Computed values

Formula & Symmetry & System & Theory & Remark & Result & measured \\
\hline
GeVAsO6 & P312 & - & PET-OMat-S (machine-learned potential) & - & lowest Γ-point phonon frequency excluding acoustic modes (imaginary reported as negative) -116.9 cm-1 & - \\
tetragonal Pb$_3$CdTe$_4$ & P4/mmm & - & PET-MAD-S 1.6 (machine-learned potential) & - & lowest Γ-point phonon frequency excluding acoustic modes (imaginary reported as negative) -44.03 cm-1 & - \\
rhombohedral Tl$_2$Ga$_2$Se$_3$Te & R3m & under biaxial strain of +1.6% in the (0001) plane & r2SCAN+D3(BJ) & - & lowest Γ-point phonon frequency excluding acoustic modes (imaginary reported as negative) 17.22 cm-1 & - \\
Ta3W2Ti & P4/mmm & - & EAM (force field) & - & lowest Γ-point phonon frequency excluding acoustic modes (imaginary reported as negative) 79.98 cm-1 & - \\
tetragonal Mg$_2$CdZnTe$_4$ & P$\bar{4}$m2 & - & WC & - & lowest Γ-point phonon frequency excluding acoustic modes (imaginary reported as negative) 29.39 cm-1 & - \\
corundum-type indium sesquioxide & - & - & r²SCAN & - & lowest Γ-point phonon frequency excluding acoustic modes (imaginary reported as negative) 127.6 cm-1; direction-averaged optical dielectric constant 4.472; long-wavelength refractive index n$_∞$ averaged over polarisation directions 2.115 & In2O3 (Ia-3): refractive index = 1.958; In2O3 (bixbyite, Ia-3): electronic permittivity = 4.6 \\
tetragonal Al$_4$NSb$_3$ & I$\bar{4}$2m & +4.5% uniaxial deformation along [110] & r²SCAN & - & lowest Γ-point phonon frequency excluding acoustic modes (imaginary reported as negative) 91.30 cm-1 & - \\
monoclinic Ag$_2$In$_2$SeS$_3$ & C2 & under biaxial strain of +1.5% in the (001) plane & PBEsol & - & lowest Γ-point phonon frequency excluding acoustic modes (imaginary reported as negative) 31.52 cm-1 & - \\
tetragonal Sr$_2$CuInO$_3$S & P4/nmm & - & HSE06 & - & lowest Γ-point phonon frequency excluding acoustic modes (imaginary reported as negative) -50.76 cm-1 & - \\
rhombohedral Ag$_3$AuTeSe & R3 & under biaxial strain of -1.6% in the (0001) plane & PET-MAD-S 1.6 (machine-learned potential) & - & lowest Γ-point phonon frequency excluding acoustic modes (imaginary reported as negative) 47.46 cm-1 & - \\
tetragonal Sc$_2$InN$_3$ & I4/mmm & under 20 GPa & PBEsol & - & lowest Γ-point phonon frequency excluding acoustic modes (imaginary reported as negative) 140.1 cm-1; directionally averaged lattice thermal conductivity κ$_L$ at room temperature 32.67 W m⁻¹ K⁻¹; phonon thermal conductivity κ$_{ph}$ in the plane normal to c at room temperature 37.57 W m⁻¹ K⁻¹; direction-averaged lattice contribution to the thermal conductivity at room temperature with every element isotopically pure 32.72 W m⁻¹ K⁻¹ & - \\
CdZn3O4 & Pmm2 & - & PET-OMat-S+D3(BJ) (machine-learned potential) & - & lowest Γ-point phonon frequency excluding acoustic modes (imaginary reported as negative) 68.18 cm-1; directionally averaged lattice thermal conductivity κ$_L$ at room temperature 15.87 W m⁻¹ K⁻¹; direction-averaged lattice contribution to the thermal conductivity at room temperature with every element isotopically pure 16.90 W m⁻¹ K⁻¹ & - \\
NaO3 & P21 & +1% uniaxial strain along [001], other dimensions held & r²SCAN & - & lowest Γ-point phonon frequency excluding acoustic modes (imaginary reported as negative) 81.71 cm-1 & - \\
orthorhombic CuZn$_2$Si & Pmm2 & - & PET-OMAD-S (machine-learned potential) & - & lowest Γ-point phonon frequency excluding acoustic modes (imaginary reported as negative) 47.29 cm-1 & - \\
tetragonal CoAgSn$_4$ & P4/mmm & in the unit cell of CoCuSn$_4$ & MACE-MPA-0 (machine-learned potential) & - & lowest Γ-point phonon frequency excluding acoustic modes (imaginary reported as negative) 65.83 cm-1 & - \\
cubic CsRbV$_2$N$_4$ & F$\bar{4}$3m & uniaxial [110] strain of +2%, laterally clamped & HSE06 & - & lowest Γ-point phonon frequency excluding acoustic modes (imaginary reported as negative) 68.31 cm-1 & - \\
beta-BaHfP$_2$O$_8$ & - & - & SevenNet-0+D3(BJ) (machine-learned potential) & - & lowest Γ-point phonon frequency excluding acoustic modes (imaginary reported as negative) -59.66 cm-1 & - \\
hexagonal Ag$_5$Sn & P$\bar{6}$2m & under biaxial strain of +1% in the (0001) plane & HSE06 & - & lowest Γ-point phonon frequency excluding acoustic modes (imaginary reported as negative) 64.93 cm-1 & - \\
tetragonal MgCd$_2$Hg$_2$Se$_5$ & I$\bar{4}$m2 & uniaxial [110] strain of -3.6%, laterally clamped & HSE06 & - & lowest Γ-point phonon frequency excluding acoustic modes (imaginary reported as negative) 18.76 cm-1 & - \\
tetragonal BaIn$_2$O$_2$ & I4$_1$/amd & - & HSE06 & - & lowest Γ-point phonon frequency excluding acoustic modes (imaginary reported as negative) -305.3 cm-1 & - \\
tetragonal LuB$_2$C$_2$ & I4/mcm & - & PET-MAD-S 1.6 (machine-learned potential) & - & lowest Γ-point phonon frequency excluding acoustic modes (imaginary reported as negative) 98.50 cm-1 & - \\
hexagonal Ti$_4$InC$_2$Se & P$\bar{6}$m2 & - & SevenNet-l3i5 (machine-learned potential) & - & lowest Γ-point phonon frequency excluding acoustic modes (imaginary reported as negative) 60.24 cm-1 & - \\
monoclinic IrSiS & P2$_1$/c & - & PET-MAD-S 1.6 (machine-learned potential) & - & lowest Γ-point phonon frequency excluding acoustic modes (imaginary reported as negative) 110.9 cm-1; directionally averaged lattice thermal conductivity κ$_L$ at room temperature 28.41 W m⁻¹ K⁻¹; direction-averaged lattice contribution to the thermal conductivity at room temperature with every element isotopically pure 28.69 W m⁻¹ K⁻¹ & - \\
orthorhombic Na$_2$AgCl$_3$ & Immm & under biaxial strain of +2% in the (001) plane & r²SCAN & - & lowest Γ-point phonon frequency excluding acoustic modes (imaginary reported as negative) 55.84 cm-1 & - \\
monoclinic elemental selenium & C2/m & under 1 GPa & r2SCAN+D3(BJ) & - & lowest Γ-point phonon frequency excluding acoustic modes (imaginary reported as negative) -34.71 cm-1 & - \\
monoclinic Ca$_2$InSbO$_6$ & C2/m & +1.6% equibiaxial strain in (100), other strain components zero & r²SCAN & - & lowest Γ-point phonon frequency excluding acoustic modes (imaginary reported as negative) 54.26 cm-1; direction-averaged optical dielectric constant 3.938; long-wavelength refractive index n$_∞$ averaged over polarisation directions 1.984 & - \\
trigonal Cd$_6$STe$_5$ & P$\bar{3}$m1 & - & MACE-MPA-0 (machine-learned potential) & - & lowest Γ-point phonon frequency excluding acoustic modes (imaginary reported as negative) -79.73 cm-1 & - \\
Ba$_2$LaO$_6$Ru & R$\bar{3}$ & +1.5% biaxial strain in the (0001) plane & SevenNet-0 (machine-learned potential) & not the ground state & lowest Γ-point phonon frequency excluding acoustic modes (imaginary reported as negative) 63.15 cm-1 & - \\
rhombohedral In$_2$Al$_5$As$_4$Bi$_3$ & R3m & - & PBEsol & - & lowest Γ-point phonon frequency excluding acoustic modes (imaginary reported as negative) 16.36 cm-1 & - \\
Mg2LaAs2 & P-3m1 & - & PET-OMat-S (machine-learned potential) & - & lowest Γ-point phonon frequency excluding acoustic modes (imaginary reported as negative) 113.6 cm-1 & - \\
trigonal ZrSnSe$_3$Te & P3m1 & in the unit cell of ZrPtSe$_3$Te & rVV10 & - & lowest Γ-point phonon frequency excluding acoustic modes (imaginary reported as negative) 34.32 cm-1 & - \\
T′-phase lanthanum copper oxide & - & under biaxial strain of -2.25% in the (100) plane & HSE06 & - & lowest Γ-point phonon frequency excluding acoustic modes (imaginary reported as negative) 127.4 cm-1 & - \\